Simulation summary

| Formula | Case | Functional | Remark | Result |
|---|---|---|---|---|
| amorphous mixed oxide of indium, gallium and zinc in the atomic proportions 10:1:1 | In atom (bonded to 5 O; 3.22 Å from the defect) at an O vacancy (charge 0; the missing O was bonded to 2 In and 1 Ga; nearest metals Ga at 1.8 Å, In at 2.1 Å, In at 2.6 Å, In at 3.1 Å and In at 3.2 Å) | HSE06 on r2SCAN geometries | such values missed their lab check, which had only other elements; a learned potential made the glass; it may ionize in a larger cell | quadrupole coupling C_Q of ¹¹⁵In -319 MHz |
| amorphous Al2O3 with 7.2 OH/nm² | reaction [C8H17S]* + Mo(CO)6 → [C8H17S]Mo(CO)5* + CO at a full inhibitor layer of 1-octanethiol (bound by OctSH + OH* → C8H17S* + H2O; 4.5 per nm²), in-plane cell area 1.11 nm², pressure of the gas 10 Pa | transition-state theory on ωB97M-V//r2SCAN+rVV10 | not checked against measurements; a higher saddle may lie on the way; an unconfirmed saddle; one patch of a glass that a learned potential made; the slab has a lower form; with estimated vibrations | Arrhenius activation energy of the reaction from the adsorbed state (250 °C) 2.54 eV; log10 of the rate constant of the reaction from the adsorbed state in s⁻¹ (250 °C) -12.2; log10 of the reverse rate constant in s⁻¹ (250 °C) 11.7; log10 of the reaction probability per collision (250 °C) -24.7 |